{"compound": "Mn3TiN3", "space_group": "P4/nmm", "method": "r²SCAN", "enthalpy of formation [eV atom⁻¹]": -0.97}